Formula	Case	Method	Remark	Segregation energy from the sixth atomic layer to the second atomic layer (a fourfold site), negative if favourable [eV]	ΔE_seg(6→2, 3-fold site), negative = favourable [eV]	Segregation energy from layer 6 to layer 4, negative if favorable [eV]
GaAs (111)A (clean, 2x2 reconstruction)	neutral Te atom on As's site, 1.66 nm² surface cell	RPBE//r2SCAN+rVV10	r2SCAN+rVV10 missed its lab check; may include the trapping of the dopant's carrier	-0.26	-0.34	-0.15